First-principles data

* isolated Mo adatom at a close-packed step edge of Rh(100): transition-state theory on PBEsol (remark: the same calculation in r2SCAN+rVV10 missed its lab check on barriers; the prefactor is assumed, and may be tenfold off) exchange rate per path for step descent at 25 °C 220 s⁻¹, exchange rate per path for step descent at 100 °C 24000 s⁻¹, exchange rate per path for step descent at 250 °C 4.9e+06 s⁻¹, exchange rate per path for step descent at 400 °C 9.3e+07 s⁻¹
* isolated Al adatom at a close-packed step edge of Cu(100): transition-state theory on PBEsol with r2SCAN+rVV10's prefactor (remark: the same calculation in r2SCAN+rVV10 missed its lab check on barriers; the prefactor is assumed, and may be tenfold off) exchange rate per path for step descent at 25 °C 890000 s⁻¹, exchange rate per path for step descent at 100 °C 2.1e+07 s⁻¹, exchange rate per path for step descent at 250 °C 8e+08 s⁻¹, exchange rate per path for step descent at 400 °C 6e+09 s⁻¹